Within RPBE//r²SCAN+rVV10, the reaction Pd* + 2 Cl* + THF(g) → Pd vacancy + PdCl2(THF)(g) at a top Pd atom (originally bonded to 4 Cl) on α-PdCl₂(110) (1.55 nm² cell) (remark: not checked against measurements) is found to have an overall reaction energy per atom removed of 1.64 eV.
Within r²SCAN+rVV10, the reaction Mn* + 2 Cl* + dmpe(g) → Mn vacancy + MnCl2(dmpe)(g) (dmpe = 1,2-bis(dimethylphosphino)ethane) at a top Mn atom (originally bonded to 5 Cl) on MnCl2(10-14) (1.58 nm² cell) (remark: not checked against measurements) is found to have an overall reaction energy per atom removed of 0.90 eV.
Within RPBE//r²SCAN+rVV10, the etch reaction PbF2(s) + 2 H(Me2amd)(g) → Pb(Me2amd)2(g) + 2 HF(g) (Me2amd = N,N'-dimethylacetamidinate) of bulk crystalline PbF₂ (Fm-3m) (remark: only r2SCAN+rVV10 has a lab check's verdict) is found to have an overall reaction energy per atom removed of 2.38 eV.
Within HSE06-D3(BJ)//r²SCAN+rVV10, the reaction Fe* + 3 F* + CH4(g) → Fe vacancy + FeF2(CH3)(g) + HF(g) at a top Fe atom (originally bonded to 5 F) on fivefold site of FeF₃(011̄2) (1.33 nm² cell) (remark: r2SCAN+rVV10 missed its lab check on which materials etch) is found to have an overall reaction energy per atom removed of 5.52 eV.
Within ωB97M-V//r²SCAN+rVV10, the reaction Ga* + 3 F* + 2 Sn(acac)2(g) → Ga vacancy + GaF(acac)2(g) + 2 SnF(acac)(g) at a top Ga atom (originally bonded to 6 F) on GaF3(01-12) at its sixfold site (2.01 nm² cell) (remark: r2SCAN+rVV10 missed its lab check on which materials etch) is found to have an overall reaction energy per atom removed of 2.91 eV.
Within RPBE//r²SCAN+rVV10, the etch reaction ZrO2(s) + 4 CH3OH(g) → Zr(OCH3)4(g) + 2 H2O(g) of bulk crystalline ZrO₂ (P21/c) (remark: only r2SCAN+rVV10 has a lab check's verdict) is found to have an overall reaction energy per atom removed of 0.57 eV.
Within ωB97M-V//r²SCAN+rVV10, the reaction Zr* + 4 F* + 2 CH3COOH(g) → Zr vacancy + ZrF2(CH3COO)2(g) + 2 HF(g) at a top Zr atom (originally bonded to 6 F) on β-ZrF4(100) (1.54 nm² cell) (remark: r2SCAN+rVV10 missed its lab check on which materials etch) is found to have an overall reaction energy per atom removed of 3.62 eV.
Within RPBE//r²SCAN+rVV10, the reaction La* + 3 Cl* + 2 C2H6(g) → La vacancy + LaCl(C2H5)2(g) + 2 HCl(g) at a top La atom (originally bonded to 8 Cl) on (101̄0) facet of LaCl₃ (1.96 nm² cell) (remark: r2SCAN+rVV10 missed its lab check on which materials etch) is found to have an overall reaction energy per atom removed of 7.51 eV.
Within HSE06-D3(BJ)//r²SCAN+rVV10, the reaction Y* + 3 F* + 2 CH3OH(g) → Y vacancy + YF(OCH3)2(g) + 2 HF(g) at a top Y atom (originally bonded to 3 O and 3 F) on F-terminated bixbyite Y₂O₃(111) (3.1 F nm⁻²) (1.94 nm² cell) (remark: r2SCAN+rVV10 missed its lab check on which materials etch) is found to have an overall reaction energy per atom removed of 9.62 eV.
The reaction Sn* + 4 F* + 4 H2(g) → Sn vacancy + SnH4(g) + 4 HF(g) at a top Sn atom (originally bonded to 6 F) on (001) facet of SnF₄ (1.65 nm² cell) was studied in ωB97M-V//r²SCAN+rVV10 (remark: r2SCAN+rVV10 missed its lab check on which materials etch), where its overall reaction energy per atom removed equals 5.39 eV.
The reaction Sn* + 4 F* + SiI4(g) → Sn vacancy + SnF3I(g) + SiFI3(g) at a top Sn atom (originally bonded to 5 O and 1 F) on fluorinated rutile SnO₂(110) slab with 9.3 surface F per nm² (1.29 nm² cell) was studied in r²SCAN+rVV10 (remark: this method missed its lab check on which materials etch; sensitive to the slab's thickness), where its overall reaction energy per atom removed equals 4.63 eV.
The etch reaction ScF3(s) + en(g) → ScF3(en)(g) (en = ethylenediamine) of bulk crystalline ScF₃ (Pm-3m) was studied in r²SCAN+rVV10, where its overall reaction energy per atom removed equals 1.56 eV.
Within RPBE//r²SCAN+rVV10, the etch reaction CdF2(s) + H(Me2amd)(g) → CdF(Me2amd)(g) + HF(g) (Me2amd = N,N'-dimethylacetamidinate) of bulk crystalline CdF₂ (Fm-3m) (remark: only r2SCAN+rVV10 has a lab check's verdict) is found to have an overall reaction energy per atom removed of 1.55 eV.
The reaction Al* + 3 F* + 2 NH3(g) → Al vacancy + AlF(NH2)2(g) + 2 HF(g) at a top Al atom (originally bonded to 3 F and 3 O) on fluorinated α-Al₂O₃(0001) with 10.2 F/nm² (in a rebuilt form of the surface, 1.37 nm² cell) was studied in rev-vdW-DF2//r²SCAN+rVV10 (remark: r2SCAN+rVV10 missed its lab check on which materials etch; the surface has many rebuilt forms, and lower ones may exist), where its overall reaction energy per atom removed equals 5.90 eV.
Within HSE06-D3(BJ)//r²SCAN+rVV10, the etch reaction InF3(s) + CH3CN(g) → InF3(CH3CN)(g) of bulk InF3 (R-3c) (remark: only r2SCAN+rVV10 has a lab check's verdict) is found to have an overall reaction energy per atom removed of 2.19 eV.
Within HSE06-D3(BJ)//r²SCAN+rVV10, the reaction Zn* + 2 F* + CH3COOH(g) → Zn vacancy + ZnF(CH3COO)(g) + HF(g) at a top Zn atom (originally bonded to 5 F) on (110) facet of ZnF₂ (1.65 nm² cell) (remark: r2SCAN+rVV10 missed its lab check on which materials etch) is found to have an overall reaction energy per atom removed of 3.37 eV.
Within HSE06-D3(BJ)//r²SCAN+rVV10, the etch reaction LaF3(s) + 3 Hdmae(g) → La(dmae)3(g) + 3 HF(g) (dmae = 2-dimethylaminoethoxide) of bulk crystalline LaF₃ (P-3c1) (remark: only r2SCAN+rVV10 has a lab check's verdict) is found to have an overall reaction energy per atom removed of 4.91 eV.
Within ωB97M-V//r²SCAN+rVV10, the etch reaction BaF2(s) + H(Me2amd)(g) → BaF(Me2amd)(g) + HF(g) (Me2amd = N,N'-dimethylacetamidinate) of bulk crystalline BaF₂ (Fm-3m) (remark: only r2SCAN+rVV10 has a lab check's verdict) is found to have an overall reaction energy per atom removed of 4.76 eV.
Within RPBE//r²SCAN+rVV10, the etch reaction NiF2(s) + 2 H(Me2amd)(g) → Ni(Me2amd)2(g) + 2 HF(g) (Me2amd = N,N'-dimethylacetamidinate) of bulk crystalline NiF₂ (P42/mnm) (remark: only r2SCAN+rVV10 has a lab check's verdict) is found to have an overall reaction energy per atom removed of 0.96 eV.
The reaction Zr* + 4 F* + 2 H2O(g) → ZrF2(OH)2(g) + 2 HF(g) at the added Zr atom (originally bonded to 6 F) on β-ZrF₄(100) with one additional formula unit of ZrF₄ (1.54 nm² cell) was studied in RPBE//r²SCAN+rVV10 (remark: r2SCAN+rVV10 missed its lab check on which materials etch), where its overall reaction energy per atom removed equals 0.96 eV.
Within rev-vdW-DF2//r²SCAN+rVV10, the etch reaction CaF2(s) + pyridine(g) → CaF2(py)(g) (py = pyridine) of bulk CaF2 (Fm-3m) (remark: only r2SCAN+rVV10 has a lab check's verdict) is found to have an overall reaction energy per atom removed of 3.08 eV.
Within ωB97M-V//r²SCAN+rVV10, the reaction Al* + 3 F* + Htfac(g) → AlF2(tfac)(g) + HF(g) (tfac = trifluoroacetylacetonate) at the added Al atom (originally bonded to 5 F) on α-AlF₃(011̄2) plus one AlF₃ unit (1.92 nm² cell) (remark: r2SCAN+rVV10 missed its lab check on which materials etch) is found to have an overall reaction energy per atom removed of 2.26 eV.
Within HSE06-D3(BJ)//r²SCAN+rVV10, the reaction Y* + 3 F* + 3 HI(g) → Y vacancy + YI3(g) + 3 HF(g) at a top Y atom (originally bonded to 8 F) on YF3(010) (1.66 nm² cell) (remark: r2SCAN+rVV10 missed its lab check on which materials etch) is found to have an overall reaction energy per atom removed of 5.94 eV.